When trigonal La6Co2Ni (P-31m) is calculated with DFT-PBEsol, the formation enthalpy is -0.08 eV atom⁻¹.
We ran DFT-HSE06 on the (010) orthorhombic CoAsS surface (Pmn21) (t_film = 9.1 Å) and found that its DOS within ~0.2 eV of EF is 0.168 states/eV per atom.
We ran r2SCAN+D3(BJ) on SnBiSe3 (R-3) and found that its onset of the high-absorption region (α ≥ 10/μm) is 1.550 eV, its reflectivity at 589 nm is 38.99 %, its refractive index at 589 nm is 4.166, its optical extinction coefficient at a wavelength of 589 nm is 0.793, its refractive index at 193 nm is 1.419 and its optical extinction coefficient at a wavelength of 193 nm is 1.783.
We ran r2SCAN+rVV10 on Nb6WPd (I4/mmm) and found that its volume per atom is 17.2 Å3/atom.
When the (110) orthorhombic Hf3SiC surface (Cmcm) (t_film = 9.7 Å) is calculated with DFT-r2SCAN, the surface energy σ is 2.57 J m⁻².
We ran BEEF-vdW on a Fe_{Co} center (7-fold site) in tetragonal Ta4Co5Sb5 (I-4) (on 1 of 10 sublattice sites) (remark: doubtful) and found that its calculated largest energy gap near the Fermi level is 0.555 eV.
We ran DFT-HSE06 on an In_{i}^× center in trigonal Y3AgIn5 (P31m) (27-atom host supercell, chemical potentials taken from the elemental phases) (remark: doubtful: it includes the strain energy of another functional's geometry) and found that its E_f is 2.77 eV.
When a v_{Mo}^× center (14-fold site) in tetragonal TaMo (P4/nmm) (32-atom host supercell, Ta-rich regime) is calculated with DFT-PBEsol, the E_f is 3.69 eV.
We ran DFT (LDA) on the (001) tetragonal BaIn4Bi2 surface (P42/mnm) (t_film = 8.0 Å) and found that its DOS within ~0.2 eV of EF is 0.377 states/eV per atom.
We ran MGGAC on Cr substituting for Fe in FeGe2 (I4/mcm) (1 in 8) (remark: doubtful) and found that its total spin moment per cell is 12.43 μB.
We ran SOGGA on the (100) tetragonal Cd4SnS5 surface (I4/mmm) (t_film = 7.7 Å) and found that its ionisation energy is 4.94 eV.
We ran DFT-PBEsol on a Pb_{Ag} center in tetragonal AgCuGa4 (P4/mmm) (on 1 of 4 sublattice sites) and found that its substitutional energy is 0.78 eV.